Relaxed structures from a DFT study of these cases:
- a Si vacancy with added H near the interface of nitrided SiO2 on 4H-SiC(11-20)
- a Si vacancy near the interface of nitrided SiO2 on 4H-SiC(11-20)

They can include metastable forms and reference structures, such as a clean host or a free molecule. Learned potentials proposed many of the starting structures, and made any amorphous part.

A periodic cell (C68H5N12O60Si106, charge -2, net moment 1 μB), relaxed in r2SCAN:
251
Lattice="10.6618 0 0 0 10.0772 0 0.2082 1.0451 27.3764" pbc="T T T"
Si 2.632 0.17 0.602
C 2.718 2.132 0.558
Si 0.942 2.882 0.639
Si 8.011 0.403 0.731
Si 9.946 5.387 0.687
Si 6.193 7.817 0.711
C 6.298 9.692 0.697
Si 6.262 2.855 0.786
N 0.872 4.646 0.847
Si 4.583 5.288 0.779
Si 0.932 7.841 0.772
N 1.001 9.606 0.842
N 7.848 2.154 0.903
N 6.208 4.608 0.89
N 4.617 7.041 0.895
N 10.005 7.139 0.89
C 0.035 2.129 2.127
C 8.928 4.67 2.119
C 7.2 7.173 2.141
C 3.614 9.661 2.122
Si 0.071 0.239 2.173
Si 5.371 0.265 2.202
C 5.342 2.148 2.24
Si 3.577 2.747 2.207
Si 8.905 2.779 2.18
C 3.577 4.644 2.214
Si 1.813 5.274 2.207
Si 7.158 5.286 2.2
C 1.87 7.155 2.213
Si 3.641 7.754 2.208
Si 8.975 7.8 2.182
C 8.958 9.703 2.152
Si 2.714 0.221 3.716
Si 8.064 0.25 3.741
C 2.687 2.12 3.721
C 8.058 2.154 3.746
Si 0.912 2.755 3.728
C 0.929 4.647 3.743
Si 9.815 5.286 3.734
C 9.825 7.187 3.742
Si 6.293 7.801 3.732
C 0.933 9.689 3.734
C 6.28 9.694 3.721
Si 6.265 2.77 3.768
C 6.28 4.664 3.752
Si 4.489 5.277 3.766
C 4.511 7.178 3.756
Si 0.952 7.796 3.757
Si 0.054 0.242 5.29
Si 5.389 0.243 5.279
C 0.043 2.136 5.27
C 5.375 2.139 5.283
Si 3.594 2.754 5.282
Si 8.931 2.765 5.298
C 3.598 4.644 5.283
C 8.933 4.654 5.27
Si 1.82 5.276 5.292
Si 7.157 5.288 5.297
C 1.835 7.174 5.279
C 7.17 7.181 5.256
Si 3.615 7.799 5.292
Si 8.943 7.802 5.292
C 3.608 9.689 5.256
C 8.939 9.692 5.274
C 2.71 2.135 6.813
C 8.043 2.142 6.826
Si 0.934 2.761 6.826
Si 6.265 2.767 6.834
C 0.934 4.649 6.818
C 6.27 4.654 6.821
Si 4.493 5.281 6.832
Si 9.821 5.286 6.831
C 4.499 7.176 6.811
C 9.829 7.179 6.815
Si 0.943 7.798 6.828
Si 6.276 7.802 6.81
C 0.941 9.689 6.82
C 6.271 9.692 6.802
Si 2.717 10.318 6.822
Si 8.049 10.322 6.831
C 5.377 2.136 8.35
C 1.84 7.176 8.339
C 7.156 7.187 8.315
C 3.607 9.69 8.349
C 10.708 2.137 8.353
Si 3.603 2.762 8.37
Si 8.93 2.766 8.383
C 3.601 4.65 8.352
C 8.932 4.654 8.358
Si 1.826 5.282 8.367
Si 7.155 5.299 8.379
Si 3.616 7.797 8.366
Si 8.932 7.796 8.373
C 8.938 9.69 8.357
Si 5.388 10.318 8.361
Si 10.712 10.319 8.38
C 2.709 2.135 9.902
C 8.041 2.139 9.911
Si 0.93 2.759 9.909
Si 6.264 2.777 9.9
C 0.934 4.646 9.889
C 6.267 4.649 9.893
Si 4.504 5.284 9.902
Si 9.813 5.291 9.919
C 4.505 7.177 9.881
C 9.846 7.182 9.881
Si 0.944 7.795 9.887
Si 6.3 7.786 9.928
C 0.945 9.688 9.913
C 6.275 9.691 9.877
Si 2.72 10.317 9.911
Si 8.049 10.317 9.919
C 7.234 7.131 11.299
C 10.707 2.126 11.436
C 5.382 2.166 11.42
C 3.619 4.65 11.421
Si 1.839 5.276 11.426
C 1.837 7.181 11.393
Si 3.634 7.799 11.434
C 3.613 9.702 11.442
C 8.937 9.693 11.448
Si 5.4 10.342 11.413
Si 3.599 2.772 11.451
Si 8.921 2.757 11.476
C 8.927 4.635 11.45
Si 7.149 5.34 11.453
Si 8.912 7.784 11.452
Si 10.709 10.303 11.479
C 2.672 2.145 13.029
C 8.032 2.138 13.049
Si 0.898 2.726 13.006
Si 6.264 2.808 12.99
C 0.941 4.631 12.966
C 6.285 4.684 13.026
Si 4.508 5.296 12.987
Si 9.841 5.291 12.965
C 4.373 7.12 12.98
C 9.88 7.172 12.959
Si 0.98 7.78 12.967
C 6.28 9.821 12.955
Si 2.71 10.335 12.998
Si 8.073 10.297 13.031
H 6.236 8.726 13.051
C 0.958 9.673 13.069
N 2.012 7.112 14.242
N 10.595 1.996 14.319
N 5.221 2.18 14.265
N 3.505 4.623 14.308
Si 1.905 5.37 14.396
N 9.019 9.579 14.363
Si 5.345 10.505 14.374
Si 9.016 2.78 14.538
Si 3.645 2.887 14.456
Si 7.264 5.451 14.505
Si 3.608 7.833 14.471
Si 8.906 7.775 14.492
C 3.659 9.701 14.484
Si 10.593 10.32 14.546
C 9.038 4.657 14.557
N 7.397 7.101 14.569
H 3.13 10.053 15.379
O 6.332 10.176 15.605
O 0.98 5.101 15.734
O 9.865 7.139 15.736
H 8.449 2.262 15.806
O 6.469 4.771 15.792
Si 10.042 5.516 15.886
O 4.149 7.324 15.924
O 3.136 2.514 15.992
O 0.463 9.909 16.081
O 4.167 4.667 17.147
Si 5.767 4.998 17.191
Si 6.422 9.998 17.162
Si 3.342 3.309 17.396
O 9.586 5.065 17.398
Si 4.682 7.558 17.414
O 7.823 9.344 17.577
O 5.877 6.516 17.733
O 5.198 9.072 17.657
Si 0.556 9.954 17.696
O 6.435 1.363 17.856
O 1.918 3.573 18.097
O 0.419 1.419 18.152
O 6.403 3.978 18.282
O 1.98 9.402 18.251
O 4.217 2.473 18.5
O 3.495 7.313 18.502
O 10.115 9.141 18.595
Si 5.822 2.546 18.726
Si 0.961 2.654 19.009
Si 9.905 5.019 18.963
Si 8.555 9.284 18.998
O 0.47 6.031 19.324
Si 2.779 8.495 19.325
O 10.341 3.534 19.451
O 7.914 8.027 19.796
O 8.654 5.488 19.904
O 8.28 10.58 19.957
O 3.942 9.345 20.065
O 1.826 2.155 20.287
O 6.285 2.323 20.254
O 1.821 7.903 20.504
Si 0.689 6.786 20.735
Si 8.462 6.862 20.752
Si 7.211 1.2 20.956
O 9.927 7.397 21.234
Si 4.569 9.785 21.474
O 6.157 10.141 21.475
Si 2.36 1.831 21.753
O 3.754 1.038 21.879
O 1.062 5.718 21.911
O 7.49 6.626 22.023
O 8.067 1.959 22.119
O 1.18 0.973 22.478
O 4.308 8.58 22.528
O 2.648 3.167 22.634
O 9.697 4.118 22.645
O 7.017 4.221 22.933
Si 8.339 3.276 23.026
Si 0.194 5.162 23.161
Si 6.858 5.801 23.275
O 5.319 6.308 23.541
Si 4.946 7.883 23.831
O 10.188 6.37 23.974
O 6.398 8.535 24.05
Si 1.028 10.843 24.072
Si 2.317 3.392 24.2
O 1.207 4.547 24.253
O 10.14 10.718 24.441
O 1.916 9.586 24.522
O 8.595 2.791 24.561
O 7.697 5.988 24.659
O 1.648 2.059 24.826
O 8.889 8.264 25.044
O 7.564 10.528 25.001
O 3.606 3.745 25.088
Si 9.103 6.663 25.115
O 4.011 8.22 25.125
Si 8.898 1.337 25.192
Si 7.433 8.939 25.194
Si 2.856 9.17 25.771
Si 4.041 3.994 26.625
O 9.536 6.125 26.576
O 6.901 8.406 26.614
O 3.395 10.492 26.608
O 9.164 1.32 26.777
O 5.595 3.476 26.826
H 0.412 3.619 26.776
O 4.111 5.623 26.839
O 1.886 8.368 26.788
H 5.967 11.085 27.184

A periodic cell (C68H5N12O60Si106, charge -1), relaxed in r2SCAN:
251
Lattice="10.6618 0 0 0 10.0772 0 0.2082 1.0451 27.3764" pbc="T T T"
Si 2.627 0.168 0.599
C 2.715 2.13 0.559
Si 0.938 2.88 0.637
Si 8.007 0.401 0.729
Si 9.941 5.385 0.685
Si 6.189 7.816 0.712
C 6.294 9.69 0.7
Si 6.258 2.853 0.785
N 0.867 4.643 0.85
Si 4.579 5.286 0.778
Si 0.927 7.84 0.77
N 0.996 9.604 0.846
N 7.844 2.152 0.907
N 6.203 4.606 0.895
N 4.614 7.039 0.9
N 10 7.137 0.896
C 0.031 2.127 2.13
C 8.924 4.668 2.123
C 7.194 7.171 2.149
C 3.609 9.659 2.125
Si 0.066 0.238 2.171
Si 5.366 0.263 2.201
C 5.337 2.147 2.244
Si 3.572 2.745 2.204
Si 8.901 2.777 2.179
C 3.572 4.642 2.216
Si 1.809 5.272 2.204
Si 7.154 5.284 2.2
C 1.864 7.153 2.217
Si 3.636 7.753 2.207
Si 8.97 7.799 2.182
C 8.952 9.7 2.156
Si 2.708 0.219 3.712
Si 8.059 0.248 3.739
C 2.683 2.118 3.723
C 8.053 2.151 3.75
Si 0.907 2.752 3.725
C 0.923 4.645 3.745
Si 9.81 5.283 3.731
C 9.818 7.185 3.748
Si 6.287 7.799 3.734
C 0.927 9.687 3.737
C 6.275 9.691 3.726
Si 6.26 2.768 3.767
C 6.274 4.661 3.757
Si 4.483 5.274 3.763
C 4.505 7.176 3.76
Si 0.945 7.794 3.755
Si 0.049 0.24 5.286
Si 5.383 0.24 5.276
C 5.371 2.136 5.287
C 10.7 2.134 5.273
Si 3.588 2.751 5.278
Si 8.927 2.762 5.295
C 3.592 4.641 5.285
C 8.927 4.652 5.273
Si 1.814 5.273 5.287
Si 7.152 5.283 5.295
C 1.827 7.171 5.283
C 7.162 7.178 5.271
Si 3.607 7.797 5.288
Si 8.936 7.8 5.291
C 3.602 9.686 5.26
C 8.933 9.689 5.278
C 2.705 2.133 6.816
C 8.038 2.138 6.83
Si 0.928 2.757 6.821
Si 6.26 2.762 6.83
C 0.929 4.645 6.819
C 6.264 4.651 6.825
Si 4.485 5.276 6.826
Si 9.816 5.281 6.826
C 4.488 7.173 6.816
C 9.819 7.176 6.822
Si 0.934 7.797 6.823
Si 6.264 7.801 6.814
C 0.934 9.686 6.824
C 6.265 9.688 6.81
Si 2.711 10.317 6.817
Si 8.043 10.32 6.828
C 1.821 7.173 8.344
C 7.151 7.178 8.338
C 5.372 2.135 8.354
C 10.704 2.134 8.357
Si 3.596 2.758 8.367
Si 8.926 2.759 8.379
C 3.595 4.647 8.352
C 8.928 4.649 8.36
Si 1.818 5.277 8.361
Si 7.152 5.285 8.371
Si 3.598 7.798 8.356
Si 8.926 7.798 8.369
C 3.599 9.688 8.352
C 8.932 9.688 8.363
Si 5.379 10.318 8.357
Si 10.708 10.318 8.377
C 2.706 2.133 9.906
C 8.039 2.135 9.917
Si 0.927 2.755 9.907
Si 6.26 2.766 9.899
C 0.929 4.644 9.891
C 6.265 4.645 9.893
Si 4.495 5.276 9.893
Si 9.81 5.278 9.914
C 4.493 7.173 9.875
C 9.816 7.174 9.896
Si 0.933 7.797 9.888
Si 6.261 7.803 9.906
C 0.938 9.686 9.918
C 6.269 9.691 9.884
Si 2.715 10.317 9.909
Si 8.049 10.315 9.919
C 7.223 7.113 11.305
C 10.708 2.127 11.442
C 5.381 2.164 11.425
C 3.616 4.645 11.415
Si 1.837 5.27 11.421
C 1.837 7.178 11.386
Si 3.629 7.806 11.419
C 3.611 9.702 11.444
Si 5.396 10.344 11.419
Si 8.922 2.75 11.479
Si 3.596 2.766 11.451
C 8.928 4.636 11.453
Si 7.14 5.282 11.457
Si 8.942 7.804 11.483
C 8.935 9.694 11.459
Si 10.715 10.306 11.484
C 4.397 7.114 12.949
C 2.678 2.146 13.034
Si 0.903 2.724 13.011
Si 6.265 2.794 12.995
C 0.948 4.63 12.966
C 6.284 4.672 13.022
Si 4.505 5.281 12.972
Si 9.852 5.289 12.97
C 9.908 7.173 12.965
Si 1.007 7.792 12.961
C 6.286 9.83 12.958
Si 2.719 10.338 13.004
Si 8.078 10.308 13.043
C 8.037 2.142 13.056
H 6.241 8.742 13.088
C 0.967 9.677 13.076
N 2.074 7.109 14.205
N 10.6 2.001 14.324
N 5.231 2.185 14.277
N 3.518 4.622 14.3
Si 1.922 5.367 14.391
N 7.414 7.11 14.429
N 9.03 9.585 14.364
Si 5.359 10.513 14.387
Si 9.022 2.782 14.548
Si 3.652 2.886 14.467
Si 7.277 5.449 14.482
Si 3.662 7.843 14.47
Si 8.929 7.793 14.484
C 3.678 9.704 14.483
C 9.044 4.662 14.557
Si 10.606 10.326 14.561
H 3.148 10.035 15.386
O 6.354 10.167 15.602
O 0.988 5.141 15.725
O 9.84 7.146 15.742
H 8.45 2.268 15.813
O 6.478 4.835 15.784
Si 10.045 5.523 15.897
O 4.197 7.322 15.911
O 3.14 2.523 15.995
O 0.474 9.904 16.082
O 4.178 4.675 17.132
Si 5.774 5.016 17.195
Si 6.43 10.006 17.168
Si 3.351 3.32 17.405
O 9.594 5.068 17.398
Si 4.688 7.57 17.422
O 5.192 9.089 17.643
O 7.823 9.338 17.581
O 5.884 6.532 17.743
Si 0.563 9.963 17.706
O 6.443 1.378 17.839
O 0.427 1.434 18.134
O 1.924 3.584 18.096
O 6.422 3.983 18.259
O 1.986 9.413 18.254
O 4.232 2.487 18.5
O 3.484 7.321 18.48
O 10.117 9.15 18.591
Si 5.838 2.556 18.724
Si 0.966 2.66 19.01
Si 9.907 5.023 18.972
Si 8.558 9.287 19.006
O 0.472 6.035 19.324
Si 2.781 8.498 19.329
O 10.342 3.536 19.446
O 7.916 8.03 19.799
O 8.651 5.494 19.899
O 8.283 10.588 19.952
O 3.958 9.333 20.061
O 6.303 2.334 20.247
O 1.829 2.153 20.281
O 1.824 7.903 20.501
Si 0.692 6.787 20.74
Si 8.462 6.864 20.758
Si 7.218 1.206 20.961
O 9.929 7.399 21.233
Si 4.574 9.784 21.475
O 6.16 10.149 21.469
Si 2.359 1.829 21.752
O 3.754 1.037 21.866
O 1.063 5.718 21.912
O 7.49 6.626 22.024
O 8.073 1.961 22.122
O 1.179 0.97 22.474
O 4.312 8.583 22.53
O 2.647 3.165 22.63
O 9.698 4.121 22.647
O 7.017 4.22 22.933
Si 8.341 3.278 23.032
Si 0.196 5.162 23.165
Si 6.856 5.799 23.278
O 5.317 6.307 23.542
Si 4.946 7.882 23.834
O 10.191 6.372 23.977
O 6.397 8.534 24.056
Si 1.026 10.84 24.069
Si 2.317 3.389 24.197
O 1.21 4.546 24.255
O 10.138 10.717 24.441
O 1.912 9.583 24.522
O 8.595 2.791 24.566
O 7.698 5.987 24.66
O 1.648 2.056 24.823
O 7.562 10.527 25.011
O 3.607 3.739 25.087
Si 9.102 6.663 25.114
O 4.009 8.217 25.127
O 8.889 8.263 25.05
Si 8.897 1.336 25.193
Si 7.433 8.938 25.198
Si 2.852 9.167 25.769
Si 4.039 3.991 26.621
O 9.532 6.123 26.578
O 6.903 8.402 26.62
O 3.39 10.487 26.612
O 9.165 1.319 26.78
O 5.591 3.473 26.83
H 0.405 3.616 26.776
O 4.107 5.62 26.841
O 1.883 8.366 26.791
H 5.963 11.082 27.187

A periodic cell (C68H5N12O60Si106, charge -1), relaxed in r2SCAN:
251
Lattice="10.6618 0 0 0 10.0772 0 0.2082 1.0451 27.3764" pbc="T T T"
Si 2.633 0.174 0.599
C 2.721 2.136 0.56
Si 0.945 2.887 0.637
Si 8.014 0.407 0.728
Si 9.948 5.391 0.684
Si 6.196 7.822 0.712
C 6.3 9.695 0.699
Si 6.264 2.86 0.783
Si 4.585 5.292 0.779
Si 0.934 7.846 0.773
N 1.003 9.61 0.847
N 7.851 2.158 0.906
N 0.874 4.65 0.851
N 6.21 4.613 0.896
N 4.62 7.045 0.903
N 10.007 7.142 0.896
C 0.038 2.134 2.13
C 8.931 4.674 2.123
C 3.616 9.666 2.125
Si 0.073 0.245 2.171
Si 5.373 0.27 2.199
C 5.344 2.153 2.242
Si 3.579 2.751 2.204
Si 8.908 2.784 2.178
C 3.58 4.649 2.218
Si 1.816 5.279 2.206
Si 7.161 5.291 2.2
C 1.871 7.16 2.22
C 7.202 7.178 2.151
Si 3.643 7.759 2.21
Si 8.977 7.806 2.182
C 8.96 9.707 2.155
Si 2.716 0.226 3.712
Si 8.066 0.255 3.737
C 2.69 2.126 3.724
C 8.06 2.159 3.748
Si 0.914 2.759 3.725
C 0.931 4.652 3.747
Si 9.818 5.29 3.731
C 9.826 7.192 3.748
Si 6.295 7.806 3.735
C 0.935 9.694 3.737
C 6.283 9.699 3.724
Si 6.267 2.775 3.765
C 6.282 4.669 3.758
Si 4.491 5.282 3.766
C 4.514 7.183 3.764
Si 0.954 7.801 3.758
Si 0.057 0.247 5.286
Si 5.391 0.248 5.272
C 0.046 2.141 5.273
C 5.377 2.144 5.285
Si 3.595 2.759 5.278
Si 8.934 2.769 5.294
C 3.6 4.649 5.289
C 8.935 4.659 5.274
Si 1.822 5.28 5.29
Si 7.16 5.292 5.296
C 1.837 7.178 5.286
C 7.172 7.186 5.273
Si 3.616 7.805 5.294
Si 8.946 7.808 5.291
C 3.61 9.694 5.26
C 8.942 9.697 5.275
C 2.712 2.141 6.816
C 8.044 2.146 6.827
Si 0.935 2.764 6.822
Si 6.266 2.772 6.827
C 0.937 4.653 6.823
C 6.271 4.661 6.827
Si 4.493 5.285 6.832
Si 9.824 5.288 6.827
C 4.499 7.182 6.824
C 9.831 7.183 6.821
Si 0.946 7.804 6.827
Si 6.274 7.811 6.815
C 0.944 9.693 6.823
C 6.274 9.697 6.803
Si 2.719 10.325 6.816
Si 8.052 10.328 6.823
C 5.377 2.148 8.348
C 7.165 7.188 8.341
Si 5.386 10.333 8.344
C 10.708 2.14 8.355
Si 3.6 2.768 8.368
Si 8.931 2.766 8.376
C 3.603 4.657 8.361
C 8.933 4.656 8.361
Si 1.825 5.284 8.367
Si 7.159 5.295 8.374
C 1.838 7.18 8.351
Si 3.614 7.807 8.37
Si 8.941 7.806 8.367
C 3.609 9.697 8.351
C 8.941 9.695 8.357
Si 10.717 10.323 8.375
C 2.706 2.14 9.903
C 8.039 2.142 9.911
Si 0.928 2.76 9.906
Si 6.262 2.779 9.893
C 0.932 4.648 9.894
C 6.272 4.664 9.901
Si 4.497 5.288 9.908
Si 9.815 5.282 9.914
C 4.507 7.186 9.902
C 9.842 7.178 9.886
Si 0.956 7.8 9.898
Si 6.274 7.828 9.903
C 0.948 9.689 9.914
C 6.276 9.707 9.86
Si 2.721 10.322 9.908
Si 8.056 10.324 9.908
C 7.275 7.147 11.286
C 10.707 2.13 11.437
C 5.367 2.178 11.406
C 3.609 4.656 11.43
Si 1.829 5.272 11.433
C 1.844 7.177 11.407
C 3.609 9.701 11.441
C 8.955 9.698 11.437
Si 5.394 10.343 11.39
Si 8.919 2.746 11.475
Si 3.585 2.774 11.452
C 8.922 4.639 11.454
Si 7.143 5.294 11.475
Si 3.626 7.802 11.454
Si 8.977 7.813 11.462
Si 10.725 10.31 11.478
C 6.303 9.909 12.89
C 2.667 2.141 13.031
C 8.03 2.13 13.048
Si 0.894 2.719 13.012
Si 6.25 2.77 12.987
C 0.933 4.622 12.972
C 6.262 4.663 13.024
Si 4.481 5.284 13.004
Si 9.841 5.281 12.973
C 4.466 7.145 13.004
C 9.898 7.165 12.955
H 5.51 7.47 13.033
Si 0.991 7.779 12.979
Si 2.712 10.333 13.001
Si 8.081 10.267 13.016
C 0.96 9.67 13.071
N 1.996 7.099 14.249
N 10.589 1.987 14.32
N 5.216 2.153 14.267
N 3.487 4.613 14.313
Si 1.884 5.362 14.412
N 7.394 7.078 14.402
N 9.021 9.563 14.351
Si 5.354 10.455 14.355
Si 9.012 2.761 14.546
Si 3.639 2.871 14.467
Si 7.262 5.417 14.487
Si 3.579 7.811 14.478
Si 8.908 7.772 14.466
C 3.658 9.679 14.475
C 9.026 4.642 14.557
Si 10.597 10.312 14.555
H 3.153 10.047 15.378
O 6.349 10.125 15.577
O 0.952 5.1 15.741
O 9.797 7.121 15.736
H 8.437 2.245 15.809
O 6.459 4.81 15.788
Si 10.015 5.501 15.904
O 4.146 7.308 15.918
O 3.128 2.505 15.995
O 0.458 9.895 16.08
O 4.158 4.66 17.136
Si 6.412 9.992 17.147
Si 5.753 5.004 17.197
Si 3.334 3.302 17.405
O 9.558 5.055 17.407
Si 4.663 7.561 17.417
O 5.171 9.081 17.631
O 7.802 9.327 17.576
O 5.865 6.525 17.729
Si 0.548 9.949 17.703
O 6.423 1.374 17.8
O 0.409 1.417 18.142
O 1.908 3.566 18.094
O 6.402 3.975 18.264
O 1.972 9.401 18.254
O 4.216 2.47 18.499
O 3.474 7.31 18.492
O 10.1 9.13 18.581
Si 5.824 2.539 18.71
Si 0.951 2.646 19.013
Si 9.887 5.01 18.977
Si 8.542 9.27 18.998
O 0.452 6.026 19.321
Si 2.768 8.49 19.332
O 10.328 3.523 19.448
O 7.902 8.013 19.791
O 8.636 5.477 19.913
O 8.273 10.571 19.946
O 3.944 9.326 20.064
O 6.292 2.307 20.23
O 1.819 2.147 20.284
O 1.807 7.897 20.501
Si 0.676 6.779 20.736
Si 8.448 6.855 20.761
Si 7.21 1.191 20.954
O 9.915 7.392 21.233
Si 4.567 9.775 21.475
O 6.154 10.134 21.47
Si 2.357 1.825 21.752
O 3.752 1.032 21.865
O 1.052 5.709 21.905
O 7.479 6.624 22.03
O 8.061 1.955 22.113
O 1.179 0.967 22.478
O 4.306 8.576 22.534
O 2.649 3.161 22.63
O 9.691 4.111 22.641
O 7.011 4.215 22.934
Si 8.334 3.271 23.025
Si 0.188 5.152 23.159
Si 6.85 5.794 23.283
O 5.312 6.302 23.551
Si 4.944 7.878 23.837
O 10.184 6.361 23.973
O 6.396 8.53 24.057
Si 1.028 10.839 24.073
Si 2.318 3.388 24.196
O 1.204 4.539 24.25
O 10.14 10.714 24.443
O 1.915 9.582 24.525
O 8.591 2.785 24.558
O 7.694 5.981 24.665
O 1.653 2.054 24.826
O 8.889 8.257 25.046
O 7.564 10.523 25.011
O 3.605 3.747 25.088
Si 9.101 6.657 25.113
O 4.013 8.218 25.133
Si 8.898 1.334 25.191
Si 7.434 8.934 25.197
Si 2.857 9.17 25.772
Si 4.043 3.998 26.62
O 9.537 6.125 26.579
O 6.908 8.403 26.622
O 3.396 10.492 26.613
O 9.168 1.324 26.778
O 5.596 3.481 26.828
H 0.411 3.623 26.777
O 4.112 5.627 26.843
O 1.89 8.369 26.796
H 5.97 11.086 27.184
